First-principles data

Formula; Symmetry; Case; Theory; Remark; Result
titanium vanadium tin sulfide TiVSn2S8; P2/m, monoclinic; sheet, thickness 1 layer; r²SCAN+D3(BJ); doubtful: the cells may differ in a second way, such as a distortion that only some of them made, so their differences needn't come from the stated change; work function Φ 6.38 eV
ScInN2; P-4m2; neutral Sc vacancy, 32-atom cell, from the pure elements; DFT-PBEsol; -; formation energy E_f 10.18 eV
(11-20) IPSrZr surface; R3m, rhombohedral; 6.0 Å thick film; DFT-r2SCAN; -; theoretical band gap 0.00 eV
cadmium gallium tin oxide CdGa2SnO6; C2/c, monoclinic; (001)-oriented surface, 5.5 Å thick film; DFT-HSE06; -; "average nearest-neighbor distance ⟨d_NN⟩ 1.893 Å; height difference between the highest and lowest nuclei in the film 3.922 Å; minimum atomic pair distance r_min 1.835 Å"
alpha-TeO2; P41212; (101) surface, 8.1 Å film; TM; -; conduction band minimum below the vacuum level 3.65 eV
Y2CrCo2Al intermetallic; C2/m, monoclinic; -; PBEsol+SOC; -; "average DOS within approximately ±0.4 eV of the Fermi level 1.178 states/eV per atom; largest local magnetic moment (spin contribution) 1.962 Bohr magnetons; magnitude of the largest atomic orbital magnetic moment 0.009 Bohr magnetons"
SrScIn intermetallic; -; (100) film, thickness t ≈ 7 Å (ordered-cell indices), Sn substitution at the outermost In sites; HSEsol; -; work function Φ 3.20 eV
TiMo3 intermetallic; Cmmm, orthorhombic; (100)-oriented surface, 9.4 Å thick film; DFT-PBEsol; -; work function Φ 3.83 eV
VPt3S2Se6; Pm; -; HSE06+D3(BJ); -; magnetic moment 0.14 μB/atom
CaGe2As2; R-3m; sheet, 2 layers; DFT-r2SCAN; -; ionization energy 3.96 eV
alpha-Co; P63/mmc, hexagonal; point defect Hf_Co, 1 out of 36; MACE-MPA-0 (machine-learned potential); -; substitutional energy -0.07 eV
CO5Sc5; C2/m, monoclinic; -; DFT-PBEsol; -; Debye temperature Θ_D from the average sound velocity 772.2 K
Al2PSb; Pmc21; (110) surface, 10.6 Å film; DFT-HSE06; -; theoretical band gap 1.99 eV
MgLa2Y intermetallic; P4mm, tetragonal; neutral point defect Y_La (next to 8 La and 4 Y), 32-atom simulation cell; DFT (LDA); -; average DOS within approximately ±0.4 eV of the Fermi level 1.352 states/eV per atom
scandium zirconium nitride ScZrN2; R-3m, rhombohedral; (11-20)-oriented surface, 8.0 Å thick film; HSE12s; doubtful: it includes the strain energy of another functional's geometry; surface energy per unit area 3.06 J m-2
zirconium tin telluride Zr3SnTe8; P63mc, hexagonal; -; DFT-PBEsol; -; average DOS within approximately ±0.4 eV of the Fermi level 0.433 states/eV per atom
ScPtGe; Pnma; -; r²SCAN+SOC; doubtful: it includes the strain energy of another functional's geometry; formation energy -1.15 eV per atom
zirconium scandium nitride ZrSc3N4; Pm-3m, cubic; -; rVV10; -; average DOS within approximately ±0.4 eV of the Fermi level 0.154 states/eV per atom
barium rhodium antimonide BaRh2Sb; R-3m, rhombohedral; point defect Pb_Sb, 1 out of 8; DFT-r2SCAN; -; average DOS within approximately ±0.4 eV of the Fermi level 0.457 states/eV per atom
molybdenum cobalt germanide MoCoGe; Pnma, orthorhombic; -; DFT-r2SCAN; -; "a 6.124 Å; length of lattice vector b 3.692 Å; c-axis lattice parameter 7.006 Å; density 9.540 g/cc; average nearest-neighbor distance ⟨d_NN⟩ 2.392 Å; average distance between Co and its 4 nearest neighbours 2.320 Å"
(110) GeN2Sr surface; I-42d, tetragonal; 6.0 Å thick film; TASK; -; ionization energy 3.62 eV
Ti3Ir2Pd intermetallic; P4/mmm, tetragonal; (101)-oriented surface, 11.1 Å thick film; MGGAC; -; average DOS within approximately ±0.2 eV of the Fermi level 0.788 states/eV per atom
titanium sulfide TiS; P-6m2, hexagonal; point defect Zr_Ti, 1 out of 18; r²SCAN+SOC; -; average DOS within approximately ±0.4 eV of the Fermi level 0.271 states/eV per atom
Au8CuSn2 intermetallic; C2/m, monoclinic; -; HSEsol; -; average DOS within approximately ±0.4 eV of the Fermi level 0.266 states/eV per atom